Simulation summary

| formula | space group | case | method | remark | substitution energy [eV] |
|---|---|---|---|---|---|
| Cu₂Cr₃SbS₈ | R3̄m, rhombohedral | iron dopant on a copper site, 1 in 4 | SevenNet-l3i5 (machine-learned potential) | - | 0.43 |
| TiPdSi | Pnma | Al substituting for Si, 1 in 8 | r2SCAN+D3(BJ) | - | 1.01 |
| LuPt₂Si₂ | P4/nmm, tetragonal | hafnium dopant on a lutetium site, 1 in 8 | N12 | doubtful: it includes the strain energy of another functional's geometry | 0.93 |
| InAl₃AsSb₃ | Amm2, orthorhombic | germanium dopant on an aluminum site (next to 1 As and 3 Sb), 1 in 12 | HSE06 | doubtful: it includes the strain energy of another functional's geometry | 1.62 |
| Ir₂Ga₉ | Pc, monoclinic | silicon dopant on a gallium site (site 4 of 9), 1 in 36 | HSE06 | doubtful: it includes the strain energy of another functional's geometry | 0.35 |
| BaTaRuAs₂ | I4̄m2, tetragonal | antimony dopant on an arsenic site, 1 in 10 | HSE06 | - | 0.98 |
| Ba₃SiO₅ | I4/mcm, tetragonal | strontium dopant on a barium site (8-fold site), 1 in 12 | MACE-MPA-0 (machine-learned potential) | - | -0.25 |
| alpha-quartz SiO2 | P3221 | Yb substituting for Si, 1 in 9 | PBEsol | - | 3.23 |
| RuRhCoAl₃ | P3m1, trigonal | cadmium dopant on an aluminum site (next to 6 Al, 3 Co, 2 Rh and 3 Ru), 1 in 18 | PBEsol | - | 2.71 |
| YScIn₂N₄ | C2/m, monoclinic | hafnium dopant on a scandium site, 1 in 4 | HSE06 | - | 0.70 |
| chalcopyrite CdGeAs2 | I-42d | Sn substituting for Cd, 1 in 8 | TPSS | doubtful: it includes the strain energy of another functional's geometry | 0.89 |
| Ca₆AuZn₅ | C2/m, monoclinic | aluminum dopant on a zinc site (next to 8 Ca), 1 in 15 | PBEsol | - | -0.01 |
| Mg₂Rh₅ZnB₂ | P4/mbm, tetragonal | cadmium dopant on a magnesium site, 1 in 8 | MACE-MPA-0 (machine-learned potential) | - | 1.16 |
| Sc₂PBi | R3̄m, rhombohedral | hafnium dopant on a scandium site, 1 in 14 | PET-OMAD-S (machine-learned potential) | - | 0.67 |
| MgGaAlO₄ | C2/m, monoclinic | germanium dopant on a gallium site, 1 in 6 | HSE06 | - | 3.22 |
| chalcopyrite CuGaS₂ | I4̄2d, tetragonal | lithium dopant on a copper site, 1 in 10 | r2SCAN+D3(BJ) | - | -1.95 |
| AgCd₂AlTe₄ | I4̄2m, tetragonal | bismuth dopant on a tellurium site, 1 in 16 | r2SCAN+D3(BJ) | doubtful: it includes the strain energy of another functional's geometry | 1.96 |
| In₅AlP₄As₂ | Pm, monoclinic | tellurium dopant on a phosphorus site (site 3 of 4), 1 in 16 | PBEsol | doubtful | 0.59 |
| rutile VO2 | P42/mnm | Fe substituting for V, 1 in 8 | r2SCAN | - | 3.33 |
| La₄Ti₃O₁₂ | R3̄, rhombohedral | gold dopant on a titanium site (site 1 of 2), 1 in 6 | r2SCAN+D3(BJ)-ATM | - | 11.34 |
| Fe3Ge | Fm-3m | Au substituting for Fe (next to 8 Fe), 1 in 24 | r2SCAN | doubtful: it includes the strain energy of another functional's geometry | 1.58 |
| ZrVCu2Ge4 | P4mm | Al substituting for Ge (next to 4 Cu and 4 V), 1 in 16 | r2SCAN+SOC | doubtful: it includes the strain energy of another functional's geometry | -0.23 |
| HfZrSbAs | P6₃mc, hexagonal | titanium dopant on a zirconium site, 1 in 8 | PBEsol | - | 0.64 |
| Ti₂Pd₉Al | P4/mmm, tetragonal | tin dopant on an aluminum site, 1 in 4 | PBEsol | - | 0.48 |
| Zr6SiSb2 | P31m | Nb substituting for Zr (12-fold site), 1 in 18 | r2SCAN+SOC | doubtful: it includes the strain energy of another functional's geometry | 0.74 |
| BeCu2SnSe4 | I-4 | Ga substituting for Sn, 1 in 4 | PET-OMat-S (machine-learned potential) | - | -0.64 |
| Pt2NiZn | P4/mmm | Co substituting for Ni, 1 in 8 | PBEsol | doubtful: the cells may be in different spin or electronic states, so their differences needn't come from the stated change | 0.34 |
| Nb₂CrFe₃ | P6₃/mmc, hexagonal | hafnium dopant on a niobium site, 1 in 12 | r2SCAN | doubtful | -0.29 |
| InSiS₃ | P3̄1m, trigonal | antimony dopant on a silicon site, 1 in 6 | r2SCAN+D3(BJ) | - | 2.34 |
| SrCu₂O₃ | Cmmm, orthorhombic | scandium dopant on a copper site, 1 in 12 | r2SCAN | - | -5.73 |
| γ-GaSe | R3m | Zr substituting for Ga (site 1 of 2), 1 in 14 | HSE06+D3(BJ) | doubtful: it includes the strain energy of another functional's geometry | 0.99 |
| Ba₃Au₄Al₄ | I4̄2m, tetragonal | strontium dopant on a barium site, 1 in 9 | r2SCAN | doubtful: it includes the strain energy of another functional's geometry | -0.15 |